DFT results

Compound & Space group & Theory & Direction-averaged hole mass [m_0] \\
\hline
NaScP$_{2}$S$_{6}$ & Fdd2, No. 43 & r²SCAN, averaged at 300 K, over all directions & 4.04 \\
Nd$_{4}$O$_{4}$S$_{3}$ & Amm2, No. 38 & r²SCAN+rVV10, without spin-orbit coupling, averaged at 300 K, over all directions & 1.24 \\
AgCuGa2O4 & P-6m2 & r²SCAN, averaged at 300 K, over all directions & 3.22 \\
CsPrS$_{2}$ & R$\bar{3}$m, No. 166 & r²SCAN, averaged at 300 K, over all directions & 1.11 \\